First-principles data

We ran r²SCAN on HSE06 geometries on Se incorporated on the O sublattice (Se_{O}) in quartz (silicon(IV) oxide) (P3_221, No. 154) (charge -1, spin 1/2, about C1 symmetry, nucleus: O with 2 Si at 1.60 to 1.62 Å, 4.09 Å from the atom with the most spin) (remark: this charge is never the stable one) and found that its quadrupolar coupling constant χ of oxygen-17 is -4.78 MHz and its atomic spin population (Voronoi partitioning) is 0.005 electrons. When As incorporated on the Hf sublattice (As_{Hf}) in monoclinic hafnium(IV) oxide (charge -2, spin 1/2, about C1 symmetry, nucleus: O with 3 Hf at 2.05 to 2.14 Å, 2.37 Å from the atom with the most spin) is calculated with r²SCAN on HSE06 geometries (remark: this charge is never the stable one), the quadrupolar coupling constant χ of oxygen-17 is 0.70 MHz and the atomic spin population (Voronoi partitioning) is 0.044 electrons. When an Al vacancy (V_{Al}) in alpha-aluminum(III) oxide (R-3c, No. 167) (charge +3, spin 2, about C1 symmetry, nucleus: O with 4 Al at 1.89 to 2.05 Å, 4.46 Å from the atom with the most spin) is calculated with r²SCAN on HSE06 geometries (remark: a lower, rearranged state exists; the state is in doubt; the ground state is unsure), the quadrupolar coupling constant χ of oxygen-17 is -2.44 MHz and the atomic spin population (Voronoi partitioning) is 0.254 electrons.